- Sr2Ir (space group Fm-3m): r²SCAN imaginary part of the interband dielectric function at 0.5 eV 0.00, imaginary part of the interband dielectric function at 0.75 eV 0.00, imaginary part of the interband dielectric function at 1 eV 0.37, imaginary part of the interband dielectric function at 1.25 eV 11, imaginary part of the interband dielectric function at 1.5 eV 24, imaginary part of the interband dielectric function at 2 eV 8.9
- AgIn12Mg3 (space group P4/mmm): r²SCAN imaginary part of the interband dielectric function at 3 eV 4.3, imaginary part of the interband dielectric function at 5 eV 1.1
- InSr2Zn (space group P4/mmm): r²SCAN imaginary part of the interband dielectric function at 3 eV 4.5, imaginary part of the interband dielectric function at 5 eV 5.3
- Ag4BaMg8 (space group I4/mmm): r²SCAN imaginary part of the interband dielectric function at 3 eV 6.7, imaginary part of the interband dielectric function at 5 eV 2.6
- LaMgGaGe2 (space group P3m1): r²SCAN imaginary part of the interband dielectric function at 0.5 eV 8.5, imaginary part of the interband dielectric function at 0.75 eV 10, imaginary part of the interband dielectric function at 1 eV 22, imaginary part of the interband dielectric function at 1.25 eV 23, imaginary part of the interband dielectric function at 1.5 eV 27, imaginary part of the interband dielectric function at 2 eV 19
- ScPd3 (space group P63/mmc): r²SCAN imaginary part of the interband dielectric function at 3 eV 21, imaginary part of the interband dielectric function at 5 eV 7.8
- AgC2GaV4 (space group P-6m2): r²SCAN imaginary part of the interband dielectric function at 3 eV 15, imaginary part of the interband dielectric function at 5 eV 11
- ZrCl3 (zirconium trichloride) (space group P6_3/mcm): r²SCAN+rVV10 imaginary part of the interband dielectric function at 0.5 eV 0.60, imaginary part of the interband dielectric function at 0.75 eV 0.24, imaginary part of the interband dielectric function at 1 eV 0.11, imaginary part of the interband dielectric function at 1.25 eV 0.07, imaginary part of the interband dielectric function at 1.5 eV 0.05, imaginary part of the interband dielectric function at 2 eV 0.03
- B2DyRu (space group Pnma): r²SCAN imaginary part of the interband dielectric function at 3 eV 15, imaginary part of the interband dielectric function at 5 eV 10
- Ba4Pt3Zn (space group Pmm2): r²SCAN imaginary part of the interband dielectric function at 3 eV 10, imaginary part of the interband dielectric function at 5 eV 4.0
- PdAuSb (space group I4mm): r²SCAN imaginary part of the interband dielectric function at 3 eV 14, imaginary part of the interband dielectric function at 5 eV 7.5
- CN3O2Sc6 (space group C2/m): r²SCAN imaginary part of the interband dielectric function at 3 eV 4.5, imaginary part of the interband dielectric function at 5 eV 6.3
- Sr2Pt4ZnSn3 (space group P-4m2): r²SCAN imaginary part of the interband dielectric function at 0.5 eV 83, imaginary part of the interband dielectric function at 0.75 eV 50, imaginary part of the interband dielectric function at 1 eV 32, imaginary part of the interband dielectric function at 1.25 eV 19, imaginary part of the interband dielectric function at 1.5 eV 16, imaginary part of the interband dielectric function at 2 eV 12
- BaMg4Sn8 (space group I4/mmm): r²SCAN imaginary part of the interband dielectric function at 0.5 eV 152, imaginary part of the interband dielectric function at 0.75 eV 79, imaginary part of the interband dielectric function at 1 eV 56, imaginary part of the interband dielectric function at 1.25 eV 49, imaginary part of the interband dielectric function at 1.5 eV 37, imaginary part of the interband dielectric function at 2 eV 25
- Cu5Au5In2 (space group C2/m): r²SCAN imaginary part of the interband dielectric function at 0.5 eV 111, imaginary part of the interband dielectric function at 0.75 eV 51, imaginary part of the interband dielectric function at 1 eV 27, imaginary part of the interband dielectric function at 1.25 eV 14, imaginary part of the interband dielectric function at 1.5 eV 8.4, imaginary part of the interband dielectric function at 2 eV 7.7
- Ga4Mg2Sr3 (space group C2/m): r²SCAN imaginary part of the interband dielectric function at 0.5 eV 39, imaginary part of the interband dielectric function at 0.75 eV 27, imaginary part of the interband dielectric function at 1 eV 26, imaginary part of the interband dielectric function at 1.25 eV 20, imaginary part of the interband dielectric function at 1.5 eV 18, imaginary part of the interband dielectric function at 2 eV 21